Calculated properties

compound & symmetry & case & functional & density of states within about 0.4 eV of the Fermi level [states/eV per atom] \\
\hline
Ba3In4Ge2 & C2/m & neutral In vacancy (next to 1 Ge and 2 In), 27-atom simulation cell & GGA-PBEsol & 0.415 \\